Computed values

At the strained cells' stresses (r2SCAN+rVV10) level, Bi3 O6 Sc1 in R$\bar{3}$, no. 148 shows a longitudinal modulus, as AMSET was given it of 131 GPa. According to strained cells' stresses (r2SCAN), chalcopyrite zinc silicon diphosphide in I$\bar{4}$2d, no. 122 has a longitudinal modulus, as AMSET was given it of 174 GPa. According to strained cells' stresses (r2SCAN), Al1 Sb1 Te1 Zn1 in R3m, no. 160 has a longitudinal modulus, as AMSET was given it of 90 GPa. At the strained cells' stresses (r2SCAN+rVV10) level, ordered GaSb$_{0.25}$As$_{0.75}$ in P$\bar{4}$3m, no. 215 shows a longitudinal modulus, as AMSET was given it of 127 GPa. According to strained cells' stresses (r2SCAN+rVV10), La1 Se6 Y3 in P2$_1$/m, no. 11 has a longitudinal modulus, as AMSET was given it of 106 GPa. At the strained cells' stresses (r2SCAN) level, AgMg2InS4 in Pmn21 (temperature: 600, bands: hse06, carriers: electrons, doping: 19) shows a longitudinal modulus, as AMSET was given it of 82 GPa. At the strained cells' stresses (r2SCAN) level, Cd1 Ge1 In2 N4 in Pmn2$_1$, no. 31 (temperature: 300, bands: hse06, carriers: holes, doping: 19) shows a longitudinal modulus, as AMSET was given it of 237 GPa. At the strained cells' stresses (r2SCAN+rVV10) level, Ge1 Te4 Zr1 in Cmc2$_1$, no. 36 (temperature: 600, bands: hse06, carriers: holes, doping: 19) shows a longitudinal modulus, as AMSET was given it of 55 GPa. According to strained cells' stresses (r2SCAN+rVV10), SiTeS in P-1 (temperature: 600, bands: hse06, carriers: electrons, doping: 19) has a longitudinal modulus, as AMSET was given it of 26 GPa. According to strained cells' stresses (r2SCAN+rVV10), Cu1 La1 S1 Te1 in P2$_1$/c, no. 14 has a longitudinal modulus, as AMSET was given it of 119 GPa. According to strained cells' stresses (r2SCAN+rVV10), indium(II) telluride in P6$_3$/mmc, no. 194 has a longitudinal modulus, as AMSET was given it of 40 GPa. According to strained cells' stresses (r2SCAN+rVV10), Al1 Cu2 In1 S2 Se2 in P1, no. 1 has a longitudinal modulus, as AMSET was given it of 114 GPa. According to r2SCAN meta-GGA, schafarzikite-type zinc antimonite (temperature: 900, carriers: holes, doping: 19) has a longitudinal modulus, as AMSET was given it of 78 GPa. According to strained cells' stresses (r2SCAN+rVV10), B2 N4 Sr3 in Pm$\bar{3}$m, no. 221 has a longitudinal modulus, as AMSET was given it of 131 GPa. At the strained cells' stresses (r2SCAN) level, silver gallate in Pna2$_1$, no. 33 shows a longitudinal modulus, as AMSET was given it of 134 GPa. According to strained cells' stresses (r2SCAN), Ag2 In2 S5 Zn1 in Cm, no. 8 has a longitudinal modulus, as AMSET was given it of 85 GPa. According to strained cells' stresses (r2SCAN), As1 Au1 Na2 in Cmcm, no. 63 has a longitudinal modulus, as AMSET was given it of 57 GPa. According to strained cells' stresses (r2SCAN+rVV10), Al2 As4 Sr3 in C2/c, no. 15 has a longitudinal modulus, as AMSET was given it of 92 GPa. According to strained cells' stresses (r2SCAN+rVV10), Bi1 Sb1 Se2 Te1 in R3m, no. 160 has a longitudinal modulus, as AMSET was given it of 61 GPa. At the strained cells' stresses (r2SCAN) level, S2 Te1 Zn3 in Cc, no. 9 shows a longitudinal modulus, as AMSET was given it of 109 GPa. According to strained cells' stresses (r2SCAN), caesium sodium bismuth chloride in Fm$\bar{3}$m, no. 225 has a longitudinal modulus, as AMSET was given it of 36 GPa. At the strained cells' stresses (r2SCAN+rVV10) level, Hf1 O3 Sn1 in R$\bar{3}$, no. 148 shows a longitudinal modulus, as AMSET was given it of 75 GPa. At the strained cells' stresses (r2SCAN) level, Be1 Mg1 P4 Si2 in I$\bar{4}$, no. 82 shows a longitudinal modulus, as AMSET was given it of 158 GPa. At the strained cells' stresses (r2SCAN+rVV10) level, Ag1 I4 Na5 in I4/mmm, no. 139 shows a longitudinal modulus, as AMSET was given it of 31 GPa. According to strained cells' stresses (r2SCAN), Al1 Cd1 Sb1 Te1 in R3m, no. 160 has a longitudinal modulus, as AMSET was given it of 77 GPa. At the strained cells' stresses (r2SCAN+rVV10) level, Cu2ZrSe3 in C2/m shows a longitudinal modulus, as AMSET was given it of 91 GPa. According to strained cells' stresses (r2SCAN+rVV10), hexagonal cadmium(II) telluride has a longitudinal modulus, as AMSET was given it of 60 GPa. According to strained cells' stresses (r2SCAN+rVV10), LaGeSe3 in P21/c has a longitudinal modulus, as AMSET was given it of 76 GPa. At the strained cells' stresses (r2SCAN) level, orthorhombic CZGS (temperature: 600, bands: hse06, carriers: holes, doping: 19) shows a longitudinal modulus, as AMSET was given it of 132 GPa. At the strained cells' stresses (r2SCAN) level, NaAlSe2 in I4/mcm shows a longitudinal modulus, as AMSET was given it of 48 GPa. According to strained cells' stresses (r2SCAN), F6 In1 Li1 Zn1 in P321, no. 150 has a longitudinal modulus, as AMSET was given it of 109 GPa. At the strained cells' stresses (r2SCAN+rVV10) level, ordered CdSe$_{0.5}$S$_{0.5}$ in P3m1, no. 156 shows a longitudinal modulus, as AMSET was given it of 78 GPa.